Q: What does LDA give for Li replacing Na (LiNa) in N-phase sodium niobium oxide (1 in 8)?
A: The a is 5.397 Å, the length of lattice vector c is 13.60 Å, the mean dopant-site bond length (CN = 6) is 2.238 Å and the change in cell volume per atom is -0.919 %.